DFT results

crystal	space group	system	theory	ΔE$_f$ [eV per atom]
cubic GdH$_3$	-	-	r2SCAN	-0.62
B$_2$CNi$_2$U	I4/mmm	-	r2SCAN	-0.44
Mn2Ni4SnSb	R-3m	-	r2SCAN	-0.22
BiN$_3$Th$_3$	P6$_3$mc	-	PBE	-1.34
Zn2AlAsTe2	P3m1	-	r2SCAN+rVV10	-0.52
NiPtS$_2$	Pmmm	-	r2SCAN+rVV10	-0.48
ordered In$_{0.75}$Ga$_{0.25}$Br	Pmm2	-	r2SCAN+rVV10	-0.68
BaSe$_6$Ta$_2$W	P6$_3$22	-	r2SCAN+rVV10	-1.14
RhPS	P213	-	r2SCAN+rVV10	-0.87
Br$_6$FrGeTl	F-43m	-	HSEsol	-0.96
F$_5$IPbSn$_2$	Cm	-	optB86b-vdW	-2.10
MnSiTa	P-62m	spin-paired calculation	PBE	-0.52
TaCoGe	F-43m	-	r2SCAN	-0.47
Mn2Co2RhSb	P4/nmm	-	r2SCAN	-0.30
InLi$_5$	P6/mmm	-	r2SCAN	-0.20
ZnAl2Te4	C2221	-	r2SCAN	-0.53
I$_2$O$_4$Sr$_3$Zn$_2$	I4/mmm	-	r2SCAN+rVV10	-2.21
BaTl$_2$	Imma	-	r2SCAN	-0.50
FS$_2$Ti$_2$	I4/mmm	-	PBE	-1.86
AsCs$_2$K	F-43m	-	r2SCAN+rVV10	-0.46
SOCl$_2$·H$_2$O	P2$_1$	-	r2SCAN+D4	-0.83
AlFeLa$_2$O$_6$	Cmmm	-	r2SCAN+U	-3.23
Au$_2$GaSc	Fm-3m	-	r2SCAN	-0.63
NOW	P2$_1$/m	-	r2SCAN	-1.07